According to PBE+D3(BJ), a sheet of 2H-NbS2 [P63/mmc] (4 layers) has a ⟨d_NN⟩ of 2.466 Å, a z_max − z_min of the atomic positions of 21.10 Å and a mean layer spacing of 5.987 Å.

According to PBEsol, a (100)-oriented film of WGeSi (thickness ≈ 8 Å, Pt substituted for the outermost Ge) has a ⟨d_NN⟩ of 2.582 Å, a z_max − z_min of the atomic positions of 6.601 Å and a separation between a replacement atom and the closest atom in the rest of the thin film of 2.601 Å.

At the PBE level, a tetragonal Hg2Mg(110) slab [I4/mmm, #139] (film thickness 11.1 Å) shows a ⟨d_NN⟩ of 2.976 Å, a geometric slab thickness excluding atomic radii of 8.732 Å and a minimum distance between any two atoms of 2.968 Å.

At the PBE level, the (10-10) surface of Nb2CO [R-3m] (3.7 Å film) shows a ⟨d_NN⟩ of 2.127 Å, a geometric slab thickness excluding atomic radii of 3.448 Å and a minimum distance between any two atoms of 2.019 Å.

According to LDA, the (11-20) face of hexagonal BaSi2 (barium disilicide) [P6/mmm, #191] (film thickness 8.1 Å) has a ⟨d_NN⟩ of 2.700 Å, a geometric slab thickness excluding atomic radii of 6.641 Å and a minimum distance between any two atoms of 2.345 Å.

According to rev-vdW-DF2, a free-standing 2D crystal of orthorhombic BN (boron nitride) [Fmm2, #42] (layer count 1) has a ⟨d_NN⟩ of 1.450 Å, a z_max − z_min of the atomic positions of 0.000 Å and a lattice parameter a of 2.512 Å.

According to PBEsol, an orthorhombic Al2TaSc(100) slab [Pmn2_1, #31] (film thickness 3.8 Å) has a ⟨d_NN⟩ of 2.653 Å, a geometric slab thickness excluding atomic radii of 2.392 Å and a minimum distance between any two atoms of 2.597 Å.

According to PBE, an orthorhombic NiCo2Si6(100) slab [Immm, #71] (film thickness 5.7 Å) has a ⟨d_NN⟩ of 2.307 Å, a geometric slab thickness excluding atomic radii of 3.832 Å and a minimum distance between any two atoms of 2.296 Å.

According to PBE, a rhombohedral Al3GaPAs3(11-20) slab [R3m, #160] (film thickness 4.0 Å) has a ⟨d_NN⟩ of 2.380 Å, a geometric slab thickness excluding atomic radii of 2.566 Å and a minimum distance between any two atoms of 2.303 Å.

According to PBE, a rutile hafnium oxide(001) slab (film thickness 4.8 Å) has a ⟨d_NN⟩ of 2.006 Å, a geometric slab thickness excluding atomic radii of 3.104 Å and a minimum distance between any two atoms of 1.987 Å.

At the PBEsol level, the (100) surface of VNbO4 [I-4m2] (3.9 Å film) shows a ⟨d_NN⟩ of 1.866 Å, a geometric slab thickness excluding atomic radii of 2.500 Å and a minimum distance between any two atoms of 1.806 Å.

According to PBE+D3(BJ), a free-standing 2D crystal of monoclinic GaInSeTe [Cm, #8] (2 monolayers) has a ⟨d_NN⟩ of 2.619 Å, a z_max − z_min of the atomic positions of 13.85 Å and a mean layer spacing of 8.367 Å.

At the PBE level, a B4 zinc oxide(10-10) slab (film thickness 11.4 Å) shows a ⟨d_NN⟩ of 1.943 Å, a geometric slab thickness excluding atomic radii of 9.463 Å and a minimum distance between any two atoms of 1.865 Å.

At the PBE+D3(BJ) level, a free-standing 2D crystal of rhombohedral WSSe [R3m, #160] (5 monolayers) shows a ⟨d_NN⟩ of 2.453 Å, a z_max − z_min of the atomic positions of 28.06 Å and a mean layer spacing of 6.200 Å.

According to PBE, a tetragonal ordered CoGa0.5Al0.5(110) slab [P4/mmm, #123] (film thickness 4.1 Å) has a ⟨d_NN⟩ of 2.477 Å, a geometric slab thickness excluding atomic radii of 2.473 Å and a minimum distance between any two atoms of 2.467 Å.

According to PBEsol, a trigonal Ni2Pd(11-20) slab [P-3m1, #164] (film thickness 6.5 Å) has a ⟨d_NN⟩ of 2.405 Å, a geometric slab thickness excluding atomic radii of 5.411 Å and a minimum distance between any two atoms of 2.336 Å.